DFT-r2SCAN gives Na2PdC2 in P-3m1, no. 164 a net magnetic moment of 0.00 μB per atom.
DFT-r2SCAN gives HfZr2N in Cmc21 a net magnetic moment of 0.00 μB per atom.
DFT-r2SCAN predicts that CaRh6Si3As in P-6m2 has a net magnetic moment of 0.00 μB per atom.
DFT-r2SCAN gives LiCa2Ga3 in Cm a net magnetic moment of 0.00 μB per atom.
r2SCAN+rVV10 gives BaPb3Te4 in Cmmm, no. 65 a net magnetic moment of 0.00 μB per atom.
DFT-PBEsol predicts that Sc5Nb2C7 in Cmmm, no. 65 (remark: the magnetic order is undecided) has a net magnetic moment of 0.10 μB per atom.
DFT-r2SCAN predicts that DyBi in Fm-3m (remark: 4f moments left out) has a net magnetic moment of 0.00 μB per atom.
HSEsol predicts that Ga2TiO5 in Cmcm, no. 63 has a net magnetic moment of 0.00 μB per atom.
DFT-r2SCAN predicts that Ti3NbN4 in Pm-3m, no. 221 has a net magnetic moment of 0.00 μB per atom.
DFT-r2SCAN predicts that ordered Sc4.5Al1.5N in P-3m1, no. 164 (remark: the magnetic order is undecided) has a net magnetic moment of 0.13 μB per atom.
DFT-r2SCAN predicts that Y4RuCd in F-43m, no. 216 has a net magnetic moment of 0.00 μB per atom.
DFT-HSE06 predicts that calcium metavanadate in C2/m, no. 12 has a net magnetic moment of 0.00 μB per atom.